| formula | symmetry | theory | result |
|---|---|---|---|
| MnNi4Pt | F-43m | r2SCAN meta-GGA | N_3d(E_F) of Mn in states/(eV·Mn atom) 0.33; N_3d(E_F) of Ni in states/(eV·Ni atom) 1.06; N_5d(E_F) of Pt in states/(eV·Pt atom) 0.50 |
| Ag3MnBr8 | C2/m | r2SCAN+U+rVV10 | N_4d(E_F) of Ag in states/(eV·Ag atom) 0.47; N_3d(E_F) of Mn in states/(eV·Mn atom) 0.071; N_4p(E_F) of Br in states/(eV·Br atom) 0.49 |
| InCu | C2/m, no. 12 | r2SCAN meta-GGA | N_3d(E_F) of Cu in states/(eV·Cu atom) 0.071; N_5s(E_F) of In in states/(eV·In atom) 0.097; N_5p(E_F) of In in states/(eV·In atom) 0.24 |
| Au₂RhBa₈Sb | P2/m, no. 10 | r2SCAN meta-GGA | N_5d(E_F) of Ba in states/(eV·Ba atom) 0.55; N_4d(E_F) of Rh in states/(eV·Rh atom) 0.089; N_5d(E_F) of Au in states/(eV·Au atom) 0.012; N_5s(E_F) of Sb in states/(eV·Sb atom) 0.029; N_5p(E_F) of Sb in states/(eV·Sb atom) 0.35 |